Simulation summary

compound	space group	case	functional	remark	mean electron mass [electron masses]	lab value
hexagonal AlB₅N₄P₂	P-6m2	-	MS-B86bl	-	0.40	-
rhombohedral ZnGaInO₄	R3m	+3% equibiaxial strain in (11-20), other strain components zero	r2SCAN+D4	-	0.20	unstrained ZnGaInO4 (amorphous): electron mass = 0.34 m_e
cubic NbCoSr₂O₆	Fm-3m	-	DFT (PBEsol)	doubtful	0.46	-
monoclinic CuBS₂	P2₁	+1.5% strain applied along the [001] axis	HSE06 hybrid DFT	doubtful	1.83	-
monoclinic PbTl₂Br₄	C2/m	-3.6% strain along [100], no Poisson relaxation	mBEEF	-	0.34	-
monoclinic C₈H₆O₂	P2₁/c	-	HSE06+D3	doubtful: two programs disagree under rVV10	2.95	-
monoclinic CoAlNa₂O₄	P2/m	-	r2SCAN meta-GGA	-	1.08	-
orthorhombic Al₂In₃B₃P₈	P222	-	MS2	doubtful	0.30	-
CO2	P42/mnm	at 0.5 GPa	r2SCAN meta-GGA	-	0.69	-
triclinic AlAgHBr₃	P1	-	MS2	-	1.24	-
rocksalt ZnO	Fm-3m	-1% strain applied along the [111] axis	TASK	-	0.25	unstrained ZnO (phase not stated): electron mass = 0.24 m_e (single crystal, bare mass, above LO phonon frequency, Faraday effect)
monoclinic LiH₃NBr	P2₁	-	rSCAN	-	0.43	-
triclinic C₁₀H₁₈Br₂N₄S₂Sn	P-1	-1.2% strain applied along the [010] axis	HISS	doubtful: the cell's symmetry or starting geometry may have kept it from a lower structure	2.58	-
triclinic C₈H₉NOS	P-1	-	HISS	-	3.50	-
monoclinic SrClI	C2/m	-	DFT-LDA	-	0.31	-
zircon-type HfSiO₄	-	-	AM05	doubtful	3.16	-